Calculated properties

[r²SCAN] PaTlO3 [#221]: density = 9.57 g/cm3, signed distance to the hull of all other phases (positive above) = -44 meV per atom, cohesive energy Ec = 6.34 eV/atom
[r2SCAN+rVV10] GaCd2CuSe4 [#121]: density = 5.64 g/cm3, signed distance to the hull of all other phases (positive above) = 21 meV per atom, cohesive energy Ec = 3.19 eV/atom
[r²SCAN] orthorhombic BaSi2 [Pnma]: density = 3.63 g/cm3, signed distance to the hull of all other phases (positive above) = -30 meV per atom, cohesive energy Ec = 4.25 eV/atom; vs experimental value: density = 3.54 g/cm³ (orthorhombic BaSi2 type)
[r²SCAN] rock-salt ZrP, treated as non-magnetic: density = 5.48 g/cm3, cohesive energy Ec = 6.05 eV/atom, DOS at the Fermi level = 0.454 per eV per atom; vs experimental value: ZrP (α, Fm-3m): density = 5.43 g/cm³ (X-ray)
[r²SCAN] Ba5Nb5O17 [Immm]: density = 6.02 g/cm3, signed distance to the hull of all other phases (positive above) = 9 meV per atom, cohesive energy Ec = 6.52 eV/atom, DOS at the Fermi level = 0.10 per eV per atom
[r²SCAN] Ga16Sn7ReO32 [Cm]: density = 5.30 g/cm3, cohesive energy Ec = 4.71 eV/atom
[r2SCAN+rVV10] Ga4Se3S [#186]: density = 4.78 g/cm3, signed distance to the hull of all other phases (positive above) = 8 meV per atom, cohesive energy Ec = 3.61 eV/atom
[r²SCAN] AlThGe [#63]: density = 8.25 g/cm3, signed distance to the hull of all other phases (positive above) = 4 meV per atom, cohesive energy Ec = 5.08 eV/atom, DOS at the Fermi level = 0.37 per eV per atom
[r²SCAN] AgSi23O48 [#1]: density = 2.74 g/cm3, signed distance to the hull of all other phases (positive above) = 64 meV per atom, cohesive energy Ec = 6.26 eV/atom
[r²SCAN] ThBC [P4122]: density = 9.29 g/cm3, signed distance to the hull of all other phases (positive above) = -24 meV per atom, cohesive energy Ec = 7.16 eV/atom, DOS at the Fermi level = 0.33 per eV per atom; vs experimental value: density = 9.47 g/cm³ (from unit cell)
[r²SCAN] AlNaSe2 [#122]: density = 3.30 g/cm3, signed distance to the hull of all other phases (positive above) = -61 meV per atom, cohesive energy Ec = 3.66 eV/atom
[r²SCAN] ZnSr2AsN [#11]: density = 4.84 g/cm3, signed distance to the hull of all other phases (positive above) = -58 meV per atom, cohesive energy Ec = 3.54 eV/atom
[r²SCAN] Sn15Cu48Os [#42]: density = 9.35 g/cm3, signed distance to the hull of all other phases (positive above) = 61 meV per atom, cohesive energy Ec = 3.75 eV/atom, DOS at the Fermi level = 0.33 per eV per atom
[r²SCAN] VMnSe3 [#11]: density = 5.57 g/cm3, cohesive energy Ec = 3.96 eV/atom
[r²SCAN] FePt [R-3m]: density = 14.92 g/cm3, signed distance to the hull of all other phases (positive above) = 150 meV per atom, cohesive energy Ec = 5.36 eV/atom, DOS at the Fermi level = 0.76 per eV per atom; vs experimental value: FePt (tetraferroplatinum, tetragonal, P4/mmm): density = 15.16 g/cm³
[r2SCAN+U] Ni3Na2O5 [#12]: density = 5.23 g/cm3, signed distance to the hull of all other phases (positive above) = 42 meV per atom, DOS at the Fermi level = 0.19 per eV per atom
[r2SCAN+rVV10] InCd2AgSe4 [#121]: density = 5.66 g/cm3, signed distance to the hull of all other phases (positive above) = 1 meV per atom, cohesive energy Ec = 3.02 eV/atom
[r2SCAN+U] Cs2Ti5O11 [C2/m]: density = 3.98 g/cm3, signed distance to the hull of all other phases (positive above) = 2 meV per atom
[r²SCAN] Al2Cu3La [#65]: density = 6.30 g/cm3, signed distance to the hull of all other phases (positive above) = -6 meV per atom, cohesive energy Ec = 4.20 eV/atom, DOS at the Fermi level = 0.42 per eV per atom
[r²SCAN] Pd6NaSi4 [#187]: density = 7.73 g/cm3, signed distance to the hull of all other phases (positive above) = 23 meV per atom, cohesive energy Ec = 4.63 eV/atom, DOS at the Fermi level = 0.27 per eV per atom
[r²SCAN] WCaN3 [#12]: density = 6.10 g/cm3, signed distance to the hull of all other phases (positive above) = 105 meV per atom, cohesive energy Ec = 5.68 eV/atom
[r²SCAN] GaScO3 [#12]: density = 4.59 g/cm3, signed distance to the hull of all other phases (positive above) = 0 meV per atom, cohesive energy Ec = 6.05 eV/atom
[r²SCAN] Zr16H [#156], treated as non-magnetic: density = 6.39 g/cm3, cohesive energy Ec = 5.51 eV/atom, DOS at the Fermi level = 0.857 per eV per atom
[r²SCAN] BeCu2GeTe4 [#121]: density = 5.81 g/cm3, signed distance to the hull of all other phases (positive above) = 31 meV per atom, cohesive energy Ec = 3.25 eV/atom
[r²SCAN] Pd5YSb [#123]: density = 9.74 g/cm3, signed distance to the hull of all other phases (positive above) = 6 meV per atom, cohesive energy Ec = 4.58 eV/atom, DOS at the Fermi level = 0.23 per eV per atom
[r²SCAN] FeCu3Se4 [#215]: density = 5.53 g/cm3, signed distance to the hull of all other phases (positive above) = 3 meV per atom, cohesive energy Ec = 3.60 eV/atom, DOS at the Fermi level = 0.38 per eV per atom
[r2SCAN+D4] CuAlP2S6 [P21/c]: density = 2.86 g/cm3, signed distance to the hull of all other phases (positive above) = -4 meV per atom
[r2SCAN+U] Ti3Ca4O10 [#61]: density = 3.87 g/cm3, signed distance to the hull of all other phases (positive above) = 6 meV per atom
[r²SCAN] Fe4TmSi2 [#58]: density = 7.64 g/cm3, signed distance to the hull of all other phases (positive above) = 12 meV per atom, DOS at the Fermi level = 0.41 per eV per atom
[r²SCAN] Ni3Ta2 [#139]: density = 13.23 g/cm3, signed distance to the hull of all other phases (positive above) = 114 meV per atom, cohesive energy Ec = 6.17 eV/atom, DOS at the Fermi level = 0.84 per eV per atom
[r²SCAN] Pt3Ca2O8 [#12]: density = 7.74 g/cm3, signed distance to the hull of all other phases (positive above) = 19 meV per atom, cohesive energy Ec = 4.90 eV/atom
[r²SCAN] Ni2BiO4 [#227]: density = 7.76 g/cm3, signed distance to the hull of all other phases (positive above) = 87 meV per atom, cohesive energy Ec = 4.38 eV/atom, DOS at the Fermi level = 0.31 per eV per atom